Zn-doped Σ7 (111) twist grain boundary in fcc Cu, substituting for Cu, 0.86 solute atoms per nm² by r²SCAN (remark: the solute changed the boundary's structure) -> shortest Zn-Cu distance 2.44 Å, Bader charge of the Zn solute 0.23 e, expansion normal to the boundary, relative to the clean one 0.01 Å